Calculated properties

Q: What does HSEsol give for CaLaAuGa (space group F-43m)?
A: The mean density of states in a window of roughly ±0.2 eV centred on EF is 0.509 states/eV per atom, the average vF is 5.885 10⁵ m/s, the G_VRH is 24.89 GPa, the VRH Young's modulus is 65.55 GPa, the elastic stiffness c11 is 79.83 GPa and the elastic stiffness c12 is 49.65 GPa.

Q: What does PBEsol give for rhombohedral Pb2ZnSnSe4 (space group R-3m)?
A: The mean density of states in a window of roughly ±0.2 eV centred on EF is 0.047 states/eV per atom, the G_VRH is 15.17 GPa, the VRH Young's modulus is 41.92 GPa, the elastic stiffness c11 is 71.31 GPa, the elastic stiffness c12 is 55.47 GPa and the elastic stiffness c13 is 48.41 GPa.